Computed values

crystal & space group & case & theory & remark & surface energy γ [J m-2] & lab value \\
\hline
(100) rutile titanium dioxide surface & - & 9.2 Å thick & PBE+U & doubtful: it includes the strain energy of another functional's geometry & 1.01 & TiO2 (rutile, P42/mnm): mean surface energy 2.2 J/m² (anhydrous surface) \\
(001) tetragonal germanium dioxide surface & I4₁/amd & 6.8 Å thick & DFT (PBEsol) & - & 1.88 & - \\
Al3PAs2 & Imm2 & (010) surface, 6.0 Å film & PW91 & doubtful: it includes the strain energy of another functional's geometry & 0.80 & - \\
(110) Heusler ScCu₂In surface & - & 6.7 Å thick & DFT (PBEsol) & - & 1.50 & - \\
(001) rock-salt zirconium nitride surface & Fm3̄m & 9.2 Å thick & DFT (PBE) & - & 1.42 & - \\
MgSiN2 & R-3m & (11-20) surface, 7.1 Å film & r2SCAN meta-GGA & - & 2.62 & - \\
(100) monoclinic Au₂InSb surface & P2₁/m & 11.2 Å thick & PET-MAD-S 1.6 (machine-learned potential) & - & 0.38 & - \\
CoNiSi4 & Pmmn & (100) surface, 3.8 Å film & DFT-LDA & doubtful: it includes the strain energy of another functional's geometry & 1.84 & - \\
(112̄0) rhombohedral ordered AlP₀.₅As₀.₅ surface & R3m & 7.9 Å thick & rev-vdW-DF2 & doubtful: it includes the strain energy of another functional's geometry & 0.97 & - \\
(112̄0) trigonal CdSiNSb surface & P3m1 & 5.9 Å thick & DFT (PBE) & - & 0.38 & - \\
(112̄0) trigonal ordered PbS₀.₅Se₀.₅ surface & P3m1 & 10.1 Å thick & PET-OMat-S (machine-learned potential) & - & 0.12 & - \\
GaAl2P3 & Imm2 & (010) surface, 17.5 Å film & DFT (PBE) & - & 0.92 & - \\